Calculated properties

perovskite CrEuO3 by HSE06 hybrid DFT → calculated least direct gap 1.76 eV
CsHfSe2F (space group P21/m) by HSE06 hybrid DFT → calculated least direct gap 2.22 eV, calculated band gap with spin-orbit coupling 2.12 eV, calculated least direct gap with spin-orbit coupling 2.12 eV